N4 Si1 Zr2 (Fd-3m); r²SCAN; magnetic moment 0.00 μB per atom
C3 Nb2 Zr1 (P-3m1); r²SCAN; magnetic moment 0.00 μB per atom
Ca1 Co1 O3 (Imma); r²SCAN; magnetic moment 0.49 μB per atom
Co7 Pt1 (Fm-3m); r²SCAN; magnetic moment 1.73 μB per atom
Li2 Se2 (R-3m); r2SCAN+D4; magnetic moment 0.00 μB per atom
BeO (F-43m); r²SCAN; magnetic moment 0.00 μB per atom
As4 Ga1 Li1 (P21/c); r2SCAN+rVV10; magnetic moment 0.00 μB per atom
Al9 Cu5 S20 Ti1 (C2/m); r²SCAN; magnetic moment 0.00 μB per atom